First-principles data

| formula | system | method | remark | reaction threshold energy from thermochemistry at 0 K [eV] |
|---|---|---|---|---|
| the gas-phase dissociative ionization e⁻ + TeI3 → TeI2⁺ + I + 2 e⁻ | - | CCSD(T)//ωB97X-D3(BJ) | not checked against measurements | 8.65 |
| gas-phase dissociative ionization e⁻ + InMe(AsH3) → In(AsH3)⁺ + CH3 + 2 e⁻ | - | PBE0-D3(BJ)//ωB97X-D3(BJ) | not checked against measurements | 7.45 |
| gas-phase dissociative electron attachment e⁻ + CHF=CF → CHF + CF⁻ | parent molecule: 1,2-difluorovinyl radical | PBE0-D3(BJ)//ωB97X-D3(BJ) | not checked against measurements | 4.26 |
| reaction W(CO)<sub>5</sub>(OH<sub>2</sub>)(g) + e⁻ → W(CO)<sub>5</sub>⁺(g) + H<sub>2</sub>O(g) + 2e⁻ | - | r2SCAN-D4//ωB97X-D3(BJ) | not checked against measurements | 9.48 |
| e + AlH<sub>3</sub>(pyridine) → AlH<sub>3</sub>⁻ + pyridine (dissociative attachment, gas phase) | py: pyridine | PBE0-D3(BJ)//ωB97X-D3(BJ) | not checked against measurements | 0.79 |
| electron-induced dipolar dissociation of gaseous BH<sub>2</sub>(PH<sub>3</sub>) into H⁻ and BH(PH<sub>3</sub>)⁺ | - | ωB97M-V//ωB97X-D3(BJ) | not checked against measurements | 10.45 |
| gas-phase dissociative electron attachment e⁻ + Al(iPr)Cl2 → Al(iPr)Cl⁻ + Cl | - | PBE0-D3(BJ)//ωB97X-D3(BJ) | not checked against measurements | 3.48 |
| gas-phase dissociative ionization e⁻ + SiMe2(NC4H8) → SiMe2 + NC4H8⁺ (rearranged) + 2 e⁻ | ligand: pyrrolidino | ωB97M-V//ωB97X-D3(BJ) | not checked against measurements | 7.94 |
| the gas-phase dissociative electron attachment e⁻ + ReCl2 → ReCl⁻ + Cl | - | r2SCAN-D4//ωB97X-D3(BJ) | not checked against measurements | 3.18 |
| gas-phase dissociative ionization e⁻ + GaHMeCl → GaMeCl⁺ + H + 2 e⁻ | - | B2GP-PLYP-D3(BJ)//ωB97X-D3(BJ) | not checked against measurements | 10.18 |
| the gas-phase dissociative ionization e⁻ + ZnEt(iBu) → Zn(iBu) + C2H5⁺ + 2 e⁻ | - | PBE0-D3(BJ)//ωB97X-D3(BJ) | not checked against measurements | 10.86 |
| gas-phase ion-pair formation e⁻ + MoO2Cl(OEt) → MoO2(OEt)⁺ + Cl⁻ + e⁻ | - | B2GP-PLYP-D3(BJ)//ωB97X-D3(BJ) | not checked against measurements | 9.12 |
| gas-phase dissociative ionization e⁻ + InH2(OiPr) → InH2⁺ + OiPr + 2 e⁻ | - | PBE0-D3(BJ)//ωB97X-D3(BJ) | not checked against measurements | 9.92 |
| gas-phase dissociative ionization e⁻ + TiCpF3 → TiF3⁺ + Cp + 2 e⁻ | - | r2SCAN-D4//ωB97X-D3(BJ) | not checked against measurements | 12.32 |
| the gas-phase dissociative electron attachment e⁻ + BH2(NEt2) → BH(NEt2) + H⁻ | - | PBE0-D3(BJ)//ωB97X-D3(BJ) | not checked against measurements | 3.75 |
| the gas-phase dissociative electron attachment e⁻ + SnH2(NH2)2 → SnH2(NH2)⁻ + NH2 | - | r2SCAN-D4//ωB97X-D3(BJ) | not checked against measurements | 1.17 |
| dissociative ionization of gaseous TiH<sub>2</sub>F<sub>2</sub> into TiHF<sub>2</sub> + H⁺ + 2 e⁻ by electron impact | - | PBE0-D3(BJ)//ωB97X-D3(BJ) | not checked against measurements | 15.91 |
| gas-phase ion-pair formation e⁻ + Pd(acac) → Pd⁺ + acac⁻ + e⁻ | acac: acetylacetonato | PBE0-D3(BJ)//ωB97X-D3(BJ) | not checked against measurements | 8.22 |
| Cl-atom loss on electron ionization of gaseous SiCl<sub>2</sub>BrI (products: SiClBrI⁺ + Cl + 2 e⁻) | - | CCSD(T)//ωB97X-D3(BJ) | not checked against measurements | 11.97 |
| dissociation of an isolated RuF2Cl2 molecule into RuFCl2 and F⁻ upon capture of a free electron | - | CCSD(T)//ωB97X-D3(BJ) | not checked against measurements; some of this molecule's thresholds have a large triples correction; a ground state's spin is unsure | -0.24 |
| electron-impact fragmentation of AlCl2(OCH2CF3) gas into the positive ion AlCl2⁺ and the negative ion OCH2CF3⁻ | - | r2SCAN-D4//ωB97X-D3(BJ) | not checked against measurements | 10.38 |
| gas-phase ion-pair formation e⁻ + SnH2Et2 → SnHEt2⁺ + H⁻ + e⁻ | - | ωB97M-V//ωB97X-D3(BJ) | not checked against measurements | 8.95 |
| the gas-phase ion-pair formation e⁻ + N2F2 → NF⁺ + NF⁻ + e⁻ | parent molecule: difluorodiazene | ωB97M-V//ωB97X-D3(BJ) | not checked against measurements | 15.89 |
| the gas-phase dissociative ionization e⁻ + AlMe2F → AlMe2 + F⁺ + 2 e⁻ | - | CCSD(T)//ωB97X-D3(BJ) | not checked against measurements | 24.29 |
| gas-phase dissociative ionization e⁻ + SiMe2Cl2 → SiMeCl2⁺ + CH3 + 2 e⁻ | - | r2SCAN-D4//ωB97X-D3(BJ) | not checked against measurements | 11.01 |
| gas-phase dissociative ionization e⁻ + Hf(NMe2)(OH) → Hf(NMe2)⁺ + OH + 2 e⁻ | - | PBE0-D3(BJ)//ωB97X-D3(BJ) | not checked against measurements | 11.38 |
| the gas-phase dissociative electron attachment e⁻ + TaF2(NH2) → TaF(NH2)⁻ + F | - | CCSD(T)//ωB97X-D3(BJ) | not checked against measurements; a ground state's spin is unsure | 5.76 |
| dissociative electron attachment to gas-phase SnH<sub>2</sub>I<sub>2</sub> yielding H⁻ and SnHI<sub>2</sub> | - | r2SCAN-D4//ωB97X-D3(BJ) | not checked against measurements | 2.06 |
| gas-phase dissociative electron attachment e⁻ + SiMe2(iPr) → SiMe2⁻ + iPr | - | r2SCAN-D4//ωB97X-D3(BJ) | not checked against measurements | 1.75 |
| gas-phase dissociative electron attachment e⁻ + ZnMe(CH2tBu) → ZnMe + CH2tBu⁻ | - | r2SCAN-D4//ωB97X-D3(BJ) | not checked against measurements | 2.84 |
| gas-phase dissociative ionization e⁻ + SnMe2F2 → SnMe2F⁺ + F + 2 e⁻ | - | r2SCAN-D4//ωB97X-D3(BJ) | not checked against measurements | 12.28 |
| gas-phase dissociative ionization e⁻ + CF2=CFCH=CH2 → CF2CFCHCH + H⁺ + 2 e⁻ | parent molecule: 1,1,2-trifluoro-1,3-butadiene | r2SCAN-D4//ωB97X-D3(BJ) | - | 18.21 |